DFT results

MgRh4Sr in F-43m, No. 216, point defect O(i)^×, 24-atom supercell, referenced to the pure elements; LDA (remark: doubtful: it includes the strain energy of another functional's geometry); defect formation energy: -2.55 eV
Cr2FeS4 in C2/m, No. 12, (010) surface plane, 7.8 Å thick film; SCAN+rVV10; net spin moment: 0.79 Bohr magnetons per atom
TiPtSi in P63mc, Zn substituting for Pt, 1 in 12; LDA; N(E) within ~0.4 eV of EF: 0.493 states/eV per atom
SrCaCuSb in I-4m2; PBEsol; Debye temperature from elastic constants: 244.2 K
SeSn3Te2 in P-3m1, No. 164, point defect S(Se), 1 of 4 replaced; PET-OMat-S (machine-learned potential); ΔE_sub: 0.08 eV
Ir5La2Ni5 in Pmmm, No. 47; vdW-DF-C09; ΔHf: -0.39 eV per atom
Mg4RhAu2Ag in R-3m; optPBE-vdW; calculated Eg: 0.00 eV
ordered MoS0.5Te1.5 in P-6m2, No. 187, point defect V(Mo)^× (site 2 of 3), simulation box of 36 atoms; LDA (remark: doubtful); total spin magnetic moment of the cell: 0.239 Bohr magnetons; largest local spin magnetic moment μ_spin: 0.037 Bohr magnetons
Hf3ZrO8 in Pm, neutral Zr vacancy, 48-atom cell; r2SCAN (remark: doubtful); total spin magnetic moment of the cell: 4 Bohr magnetons; largest local spin magnetic moment μ_spin: 0.814 Bohr magnetons
L10 AuCu in P4/mmm, No. 123, point defect Zn(Cu), 1 of 16 replaced; HSE06; N(E) within ~0.4 eV of EF: 0.242 states/eV per atom
ordered Sr4Te1.5Se1.5 in C2/m, No. 12; vdW-DF-cx (remark: doubtful: it includes the strain energy of another functional's geometry); mixing energy relative to Sr4Te3 and Sr4Se3 in the R-3m structure: 20.34 meV atom⁻¹
Y4InS3 in I4/mmm; PET-MAD-S 1.6 (machine-learned potential); elastic stiffness constant C44: 8.72 GPa; largest normal-mode wavenumber at the simulation cell's Brillouin-zone center: 266.9 1/cm; ν_VRH: 0.334; speed of sound (longitudinal, polycrystalline): 4.474 km s⁻¹; aggregate shear-wave velocity VS: 2.235 km s⁻¹; Debye temperature from elastic constants: 259.8 K